Simulation summary

Task: estimate the BLYP+D3(BJ) result for ordered Hg0.4Cd0.6Te (R3m) (+2% biaxial strain in the (11-20) plane).
Answer: atomic volume 36 Å3/atom